HISS gives interstitial H in amorphous In-Sn oxide (In:Sn = 5:1) (mean over sites, Fermi level at the conduction band minimum, against ½H2) (remark: a learned potential made the glass; not checked against measurements) a formation energy in charge state +1 of -0.99 eV and a formation energy E_f of the -1 charge state (-1 state restricted to the hydride) of 1.16 eV. PBEsol on HSE06 geometries predicts that the complex formed by a substitutional N impurity at the O site and a substitutional Sc impurity at the Hf site in HfZrO4 (space group Pc, No. 7) (polar orthorhombic phase, Hf and Zr in alternate (001) planes, charge +1, spin 1/2, on the O site with 2 Hf and 1 Zr at a mean 2.11 Å, about C1 symmetry, nucleus: Sc with 6 O at 2.00 to 2.27 Å and 1 N at 2.08 Å, part of the defect, 2.08 Å from the atom with the most spin) has a spin-up minus spin-down electron count in the atom's Voronoi cell of 0.004 electrons. rev-vdW-DF2 predicts that the reaction HBr* → Br* + H* on Mo(321) precovered with 7.2 Br per nm² (1.11 nm² cell) (remark: this method missed its lab check on clean surfaces' barriers; the saddle is mainly another motion than the bond's breaking) has a forward barrier Ea,fwd, referenced to the adsorbed reactant of 0.13 eV and a reverse reaction barrier with respect to separately adsorbed products of 2.23 eV. LAK on r2SCAN geometries predicts that an In atom (bonded to 5 O; 3.67 Å from the defect) at interstitial H (charge -1; as H on metal; nearest metals In at 1.9 Å, In at 2.0 Å, Ga at 2.7 Å, In at 3.2 Å and In at 3.2 Å) in amorphous In-Ga oxide (In:Ga = 3:1) (remark: such values missed their lab check, which had only other elements; a learned potential made the glass; usually not the lowest form at this charge; includes a lasting rearrangement of the glass; the sign means little, as η is near 1) has a ¹¹⁵In quadrupolar coupling constant C_Q of -277 MHz. r2SCAN ΔSCF on r2SCAN+rVV10 geometries predicts that a surface O atom (bonded to Si, and to Sb of the adsorbate; 0.4 Å below the adsorbate-free surface's top heavy atom) beside the adsorbed product of the step O-Sb(OEt)2* + Te(SiMe3)2 → O-Sb(OEt)(Te(SiMe3))* + SiMe3(OEt) (earlier: Sb(OEt)3 binds at O-H and loses OEt as EtOH) on SiO2(101) (α-cristobalite, single SiOH: 4.9 nm⁻²) (adsorbed at an areal density of 0.61/nm²) (remark: its lab check passed, but had no case like this; the product may have lower forms) has an initial-state component of the O 1s binding energy shift with respect to the substrate line of -0.32 eV. HSE06 hybrid DFT gives interstitial Ag in Mg3CdTe4 (space group P-43m) (an ordered alloy) (remark: a lower state may be missing; the guest may have taken a host atom's site; this method missed its lab check) a minimum stable charge state of -1 e. DFT (PBEsol) gives Au at an interstitial site in anatase TiO2 (space group I41/amd, No. 141) (at the global minimum of its migration energy profile) (remark: not checked against measurements) a lowest principal value of the force dipole tensor at defect charge q = +1, Fermi level at the top of the valence band (positive when it dilates the crystal) of 9.8 eV, an elastic dipole tensor, middle principal component, q = +1, EF at VBM, positive if the defect expands the lattice of 13.4 eV and a largest principal elastic dipole component, q = +1, Fermi level referenced to and set at the VBM (positive sign for lattice dilation) of 13.9 eV. HSE06 on r2SCAN geometries gives a metal with a share of the trapped electrons at an O vacancy holding one H (charge -1; with two electrons trapped on metals) in non-crystalline InGaZnO4 formed by cooling at 270 kelvin per picosecond (remark: such values missed their lab check; a learned potential made the glass; most sites may ionize in a larger cell; some sites include a lasting rearrangement of the glass; most sites are probably less stable than at charge +1) a gallium-71 quadrupolar coupling magnitude C_Q averaged across 7 sites where the atom is gallium of 18.3 MHz, a ⁷¹Ga nuclear quadrupole coupling constant C_Q (smallest absolute value, 7 sites with Ga in that position) of 6.6 MHz, an upper end of the range of unsigned ⁷¹Ga quadrupole couplings C_Q at 7 such gallium sites of 25.0 MHz and a site-to-site variation (1σ) in the magnitude of the ⁷¹Ga nuclear quadrupole coupling constant C_Q among 7 gallium sites of 5.8 MHz. ωB97M-V//ωB97X-D3(BJ) gives the gas-phase ion-pair formation e⁻ + MoO2Cl(NMe2) → MoO2Cl⁻ + NMe2⁺ (rearranged) + e⁻ (remark: not checked against measurements; unsure, as CCSD(T) disagrees; a ground state's spin is unsure) a thermodynamic energy threshold E_thr at 0 K of 6.73 eV. harmonic transition-state theory on r2SCAN+rVV10//rev-vdW-DF2 gives the reaction Ru(cod)(CO)3* → Ru(cod)(CO)2* + CO* on Ru(0001) precovered with 1.3 cod per nm² (1.59 nm² cell, cod: 1,5-cyclooctadiene) (remark: the same calculation in rev-vdW-DF2 missed its lab check on clean surfaces' barriers; no saddle, as the path falls straight to the products; may be too fast, as any rise to the separated fragments isn't counted) a log10 of the unblocked reaction probability per gas-surface encounter at 300 °C (no blocking by the layer) of 0.0. r2SCAN+rVV10//rev-vdW-DF2 gives adsorbed SiHCl3 → adsorbed SiHCl2 + adsorbed Cl on Co/Si-terminated CoSi(100) bearing 3.2 Me-amd ligands per nm² (1.56 nm² cell, Me-amd: N,N'-dimethylacetamidinate) (remark: the same calculation in rev-vdW-DF2 missed its lab check on clean surfaces' barriers; the layer rearranges into a lower form than its reference; the layer has a lower arrangement that the search missed; the barrier may be too low, as DFT didn't follow the whole path; the slab's lower magnetic state isn't used) a reverse reaction barrier with respect to separately adsorbed products of 1.51 eV. HSE06-D3(BJ)//r2SCAN+rVV10 with a CCSD(T) cluster correction gives the reaction N-H* + VCl4 → N-VCl3* + HCl (first ligand exchange) on β-Si3N4(0001) with 6.0 NH2 and 6.0 NH per nm² (1.50 nm² cell) (remark: not checked against measurements; other bonds change too) a desorption energy of the gas-phase product of 0.71 eV. ωB97X-D3(BJ) predicts that the activated complex in the gas-phase protolytic reaction between WO(OH)Cl3 and H2O that yields WO(OH)2Cl2 and HCl (reaction path with 2S+1 = 1) has a magnitude of ν_imag of 581 cm-1 and an overall charge on the first reactant's atoms by Hirshfeld (stockholder) partitioning of -0.03 e. PBEsol (partly with r2SCAN force constants) + T-matrix and Boltzmann transport predicts that C on In's site in wurtzite InN (space group P63mc) (charge +1, C relaxed off the site, no free-carrier scattering, 1e20 defects/cm³) (remark: the same calculation in r2SCAN missed its lab check on dopants that give free carriers; the defect's scattering is probably a little low; from a small supercell, whose images affect the defect strongly; the host's gap nearly or wholly closes in this functional) has an average inverse relaxation time for phonon-defect scattering at 0.5 THz of 0.21 ns⁻¹, an average inverse relaxation time for phonon-defect scattering at 1 THz of 6.6 ns⁻¹, an average inverse relaxation time for phonon-defect scattering at 1.5 THz of 110 ns⁻¹, an average inverse relaxation time for phonon-defect scattering at 2 THz of 59 ns⁻¹, an average inverse relaxation time for phonon-defect scattering at 3 THz of 92 ns⁻¹ and an average inverse relaxation time for phonon-defect scattering at 4 THz of 100 ns⁻¹. optB88-vdW//rev-vdW-DF2 predicts that the reaction HCOOH* → HCO* + OH* on Ir(111) precovered with 2.5 Me-amd per nm² (1.61 nm² cell, Me-amd: N,N'-dimethylacetamidinate) (remark: the same calculation in rev-vdW-DF2 missed its lab check on clean surfaces' barriers; it binds differently on the clean surface; the clean surface's cell may differ in width) has a transition-state destabilization relative to the clean surface, both energies referenced to the gas (positive = less stable) of -0.13 eV. optB86b-vdW on r2SCAN geometries gives vacancy-mediated migration of Pd in ZrSi2 (space group Cmcm, No. 63) (replacing Si, paired with a vacancy on the Si sublattice, axis lengths c < a < b) (remark: not checked against measurements) an impurity–vacancy binding energy (positive if attractive) of -0.23 eV.